Computed values

[PBE] karrooite (magnesium dititanate), neutral oxygen-site vacancy (V_O) (next to 2 Mg and 2 Ti), 48 atoms per supercell (remark: doubtful: the moment doesn't fit the electron count, so bands are partly filled on this k-mesh): M_tot per cell = 1 μB, maximum atom-resolved spin moment = 0.168 μB
[PBE] tetragonal silicon(IV) sulfide(110), 13.4 Å slab: surface energy = 0.6 J m-2
[r2SCAN] In3PAsSb(010) in #8, 6.5 Å slab: average nearest-neighbor distance = 2.612 Å, slab thickness between the outermost nuclei = 5.143 Å, shortest nearest-neighbor distance = 2.521 Å
[PBE] PtNiGeSi in Pmn21, (100) surface, 3.5 Å film: average DOS within approximately ±0.2 eV of the Fermi level = 0.632 states/eV per atom